Formula & Space group & Method & Remark & Energy of formation [eV per atom] \\
\hline
Y4Sc2WO12 & P1 & GGA-PBEsol & - & -3.4 \\
Ta-Nb-W compound Ta$_{2}$Nb$_{3}$W & Cmmm & GGA-PBEsol & - & 0.0 \\
LiAgTaNbO$_{6}$ & R3 & LDA & - & -2.6 \\
Ti-Ta compound Ti$_{2}$Ta & Cmcm & MACE-MPA-0 (machine-learned potential) & - & 0.1 \\
potassium barium arsenide KBaAs & F-43m & PET-OMat-S+D3(BJ) (machine-learned potential) & - & -0.8 \\
Zr-Ti-Ag compound ZrTiAg & P4/nmm & MACE-MPA-0 (machine-learned potential) & - & -0.1 \\
Au-In-Ga compound AuIn$_{2}$Ga & R3m & r²SCAN & - & -0.1 \\
Ga$_{4}$AsBi$_{3}$ & I-42m & r²SCAN & - & -0.1 \\
cesium gold sulfide CsAuS & Cmcm & PET-OMat-S (machine-learned potential) & - & -0.8 \\
W-Pt-Pd compound W$_{2}$PtPd$_{3}$ & Pmm2 & optB88-vdW & - & -0.2 \\
Be$_{4}$TeO$_{3}$ & Amm2 & TM & - & -1.5 \\
Ga$_{3}$AlP$_{2}$Sb$_{2}$ & P3m1 & PBEsol+D3(BJ) & doubtful: it includes the strain energy of another functional's geometry & -0.2 \\